Computed values

rev-vdW-DF2//r2SCAN+rVV10 run on alpha-cristobalite SiO2 (101) surface, single silanol coverage 4.9 /nm², reaction Fe(CO)5 → Fe(CO)4* + CO (neutral ligand's displacement), 1.63 nm² cell (remark: not checked against measurements) finished: adsorption energy before reaction (negative if bound) = -0.42 eV, reaction energy (from the separated reactants to the separated products) = 1.05 eV, reaction energy (from the separated reactants to the adsorbed products, before desorption) = 0.82 eV, desorption energy of the gaseous product = 0.23 eV